Simulation summary

cubic AlYAg2 in Fm-3m, #225 was studied in RPA@r2SCAN, where its enthalpy of formation equals -0.3 eV atom⁻¹. tetragonal CaPd2GeSi in P4/nmm, #129 was studied in DFT-PBEsol, where its enthalpy of formation equals -0.8 eV atom⁻¹. hexagonal Hf2AgN in P63/mmc, #194 was studied in DFT-PBEsol, where its enthalpy of formation equals -0.9 eV atom⁻¹. Within WC, ZrTiTe2 in P-6m2 (1 + 1 superlattice) is found to have an enthalpy of formation of -0.9 eV atom⁻¹. tetragonal CePt4 in I4/mmm, #139 was studied in DFT-PBEsol, where its enthalpy of formation equals -0.5 eV atom⁻¹. rhombohedral MgCdGe2P4 in R3m, #160 (superlattice, 2/2 stacking) was studied in DFT-r2SCAN, where its enthalpy of formation equals -0.1 eV atom⁻¹. rhombohedral Ti3Te2Se in R32, #155 was studied in PET-MAD-S 1.6 (machine-learned potential), where its enthalpy of formation equals -0.9 eV atom⁻¹. rhombohedral TiPt2Se3S3 in R3, #146 (superlattice, 1/1 stacking) was studied in MS-B86bl (remark: doubtful: it includes the strain energy of another functional's geometry), where its enthalpy of formation equals -0.5 eV atom⁻¹. Mg2YAg in F-43m was studied in DFT (LDA) (remark: doubtful: it includes the strain energy of another functional's geometry), where its enthalpy of formation equals -0.2 eV atom⁻¹. Within r2SCAN-L, orthorhombic CoNiSi in Pnma, #62 (remark: doubtful: it includes the strain energy of another functional's geometry) is found to have an enthalpy of formation of -0.4 eV atom⁻¹. rhombohedral AgInSe2 in R-3m, #166 was studied in DFT-r2SCAN, where its enthalpy of formation equals -0.5 eV atom⁻¹. Measurements on AgInSe2 (I-42d) find a formation enthalpy of -241.8 kJ/mol. orthorhombic RbTlF2 in Amm2, #38 (superlattice, 1/1 stacking) was studied in rev-vdW-DF2, where its enthalpy of formation equals -2.2 eV atom⁻¹. Within DFT-PBEsol, cubic CaCuSb in F-43m, #216 is found to have an enthalpy of formation of -0.6 eV atom⁻¹. monoclinic In2Cu5Ir5 in P2/m, #10 (superlattice, 1/1 stacking) was studied in DFT-PBEsol, where its enthalpy of formation equals 0.4 eV atom⁻¹. orthorhombic Cu2GeSe3 was studied in DFT (LDA) (remark: doubtful: it includes the strain energy of another functional's geometry), where its enthalpy of formation equals -0.2 eV atom⁻¹. As measured, it has a formation enthalpy of -174.5 kJ/mol, or -0.3014 eV/atom (298 K, EMF). rhombohedral V4Pt in R-3m, #166 was studied in PET-MAD-S 1.6 (machine-learned potential), where its enthalpy of formation equals -0.3 eV atom⁻¹. monoclinic Al2TeSSe in Cc, #9 was studied in PET-OMAD-S (machine-learned potential), where its enthalpy of formation equals -0.7 eV atom⁻¹. Within r2SCAN+rVV10, a sheet of Po3Bi2 (remark: doubtful: it includes the strain energy of another functional's geometry) is found to have an enthalpy of formation of -0.1 eV atom⁻¹. PtSnO in Pca21 was studied in MACE-MPA-0 (machine-learned potential), where its enthalpy of formation equals -0.7 eV atom⁻¹. Within DFT-PBEsol, orthorhombic V5Cr in Cmmm, #65 is found to have an enthalpy of formation of 0.0 eV atom⁻¹. tetragonal CaAg2Ge2 in I4/mmm, #139 was studied in DFT-r2SCAN, where its enthalpy of formation equals -0.3 eV atom⁻¹. Within PET-OMat-S (machine-learned potential), tetragonal NiZn3 in I4/mmm, #139 is found to have an enthalpy of formation of -0.2 eV atom⁻¹. tetragonal NiAu2Zn in P4/mmm, #123 was studied in rSCAN (remark: doubtful: it includes the strain energy of another functional's geometry), where its enthalpy of formation equals -0.1 eV atom⁻¹. trigonal MoWAl10 in P321, #150 (superlattice, 2/2 stacking) was studied in AM05 (remark: doubtful: it includes the strain energy of another functional's geometry), where its enthalpy of formation equals -0.2 eV atom⁻¹.